Computed values

β-GaSe (P63/mmc), Na substituting for Se, 1 in 16 / rMS-RPBEl (remark: doubtful: it includes the strain energy of another functional's geometry) / substitution energy 1.9 eV
rhombohedral Ca4LaY3Te8 (R-3m, #166), Br on the Te site (next to 3 Ca, 1 La and 2 Y), 1 in 16 / DFT-LDA (remark: doubtful: it includes the strain energy of another functional's geometry) / substitution energy 0.2 eV
hexagonal Ni3In, vanadium on the Ni site, 1 in 18 / HSE (remark: doubtful: the cell isn't fully relaxed) / substitution energy -0.6 eV
cubic TaRuCoAl (F-43m, #216), Ga on the Al site, 1 in 8 / r2SCAN+rVV10 / substitution energy 0.6 eV
triclinic MgCd5HgTe7 (P1, #1), As on the Te site (site 5 of 7), 1 in 14 / WC (remark: doubtful: it includes the strain energy of another functional's geometry) / substitution energy 1.3 eV
tetragonal Rh2PtAl (I-4m2, #119), Pb on the Al site, 1 in 8 / r²SCAN / substitution energy 2.5 eV
As2Te3 (P-1), Bi substituting for Te (6-fold site), 1 in 21 / HSE06+D3(BJ) / substitution energy 0.9 eV
monoclinic Sc6As5Te (C2/m, #12), Ga on the Sc site (site 2 of 2), 1 in 18 / GGA-PBEsol / substitution energy 3.6 eV
orthorhombic Hg5S2Te3 (F222, #22), Bi on the Te site (site 1 of 2), 1 in 9 / SOGGA / substitution energy 1.1 eV
tetragonal Ca2PtAu (P4/mmm, #123), In on the Au site, 1 in 8 / r2SCAN+SOC (remark: doubtful: it includes the strain energy of another functional's geometry) / substitution energy 0.8 eV
orthorhombic Mg5ZnN4 (Pmmn, #59), S on the N site (6-fold site), 1 in 16 / r²SCAN (remark: doubtful) / substitution energy 0.5 eV
monoclinic Hf2Zr2NbN5 (C2, #5), Na on the Zr site (site 1 of 2), 1 in 6 / r²SCAN / substitution energy 1.4 eV
monoclinic MgLu2TiO6 (P21/c, #14), Bi on the Ti site, 1 in 4 / r²SCAN / substitution energy 8.9 eV
Al2O3 (Pbcn), In substituting for Al, 1 in 16 / GGA-PBEsol (remark: doubtful: the cell isn't fully relaxed) / substitution energy 4.4 eV
rhombohedral InAl2BP4 (R3m, #160), Si on the Al site (site 1 of 2), 1 in 8 / vdW-DF-cx (remark: doubtful: it includes the strain energy of another functional's geometry) / substitution energy 1.4 eV
orthorhombic BaCu3O4 (Cmmm, #65), Se on the Cu site (site 2 of 2), 1 in 12 / GGA-PBEsol (remark: doubtful) / substitution energy 0.9 eV